| Crystal | Space group | System | Theory | Remark | Result |
|---|---|---|---|---|---|
| monoclinic WZr2TiSi4 | Pm, No. 6 | - | rVV10 | doubtful: it includes the strain energy of another functional's geometry | E_f -0.52 eV per atom |
| monoclinic ordered ZnS0.75Se0.25 | Pm, No. 6 | - | PBEsol | - | minimum optical phonon frequency ω_min at the Γ point (imaginary modes negative) 56.23 cm-1; mean clamped-ion dielectric constant 6.331; long-wavelength refractive index n_∞ averaged over polarisation directions 2.516 |
| monoclinic Sr2InTaN4 | C2/m, No. 12 | - | PBE0@PBE | - | computed direct band gap 2.760 eV |
| trigonal CrTiNbN3 | P-3m1, No. 164 | P-3m1 ordered phase, 33% dissimilar pairs | PET-OMat-S (machine-learned potential) | - | Voigt–Reuss–Hill shear modulus 121.2 GPa; Young's modulus E in the Hill approximation 313.0 GPa; Γ-point frequency of the computational cell's topmost phonon branch 588.7 cm-1; total-energy difference E − E(ordered P3m1) 0.762 meV/atom; Poisson's ratio ν_H in the Hill approximation 0.292; longitudinal sound velocity v_l (polycrystalline) 7.881 km/s |
| orthorhombic Hf3GeO8 | Cmmm, No. 65 | at 9 GPa | r2SCAN | doubtful | directionally averaged hole effective mass (harmonic mean) 0.856 m_e |
| Ga2SbCl | R-3m | - | PBE | - | density of electronic states g(E) within roughly 0.2 eV on either side of the Fermi level 0.461 states/eV per atom; mean magnitude of the group velocity on the Fermi surface 5.568 10⁵ m/s |
| hexagonal Fe2SbTe | P-6m2, No. 187 | +1.6% [0001] uniaxial strain, lateral dimensions fixed | PBEsol | - | average nearest-neighbor distance ⟨d_NN⟩ 2.558 Å; minimum first-shell distance around Sb 2.612 Å; longest center-to-vertex distance in the Sb coordination polyhedron 2.612 Å |
| Nb2Mo5 | Fmmm | - | CHGNet 0.3.0 (machine-learned potential) | - | atomic volume 16.5 A^3/atom |
| Na2Mn2Ga2O7 | P-3m1 | - | PBE+U | - | atomic volume 19.1 A^3/atom |
| orthorhombic GaAlNP | Pmm2, No. 25 | - | PBE+D3(BJ) | doubtful | density of electronic states g(E) within roughly 0.2 eV on either side of the Fermi level 0.035 states/eV per atom |
| GaAl6P7 | R3m | - | GFN1-xTB (tight binding) | - | second-order elastic constant C44 33.61 GPa |
| hexagonal ordered Hf0.5Zr0.5N | P-6m2, No. 187 | uniaxially strained by +3.6% along [0001] | PBE | - | unit-cell edge length a 3.151 Å; lattice parameter c 5.667 Å; ρ 10.14 g/cc; average nearest-neighbor distance ⟨d_NN⟩ 2.297 Å; minimum first-shell distance around N 2.289 Å; longest center-to-vertex distance in the N coordination polyhedron 2.324 Å |
| GeHfO4 | F-43m | - | r²SCAN+D3(BJ)-ATM | - | computed direct band gap 5.195 eV |
| MnCoPt3Ni3 | P-4m2 | - | LDA | - | density of electronic states g(E) within roughly 0.2 eV on either side of the Fermi level 1.426 states/eV per atom; highest spin moment of any atom 2.819 Bohr magnetons; near-E_F spin polarization 40.51 % |
| rhombohedral NiAu | R-3m, No. 166 | - | PBEsol | - | E_f 0.17 eV per atom |
| IrPdGe | P-62m | - | SevenNet-l3i5 (machine-learned potential) | - | bulk elastic modulus 179 GPa |